{"formula": "polar orthorhombic Hf₀.₇₅Zr₀.₂₅O₂ (space group 29) with cation-site Al at 6.25% and compensating O vacancies on 1.56% of the O sublattice", "case": "fully relaxed, single Hf₂₃Zr₇Al₂O₆₃ SQS", "xc": "DFT-LDA", "remark": "not checked against measurements", "average high-frequency dielectric constant ε∞": 5.13}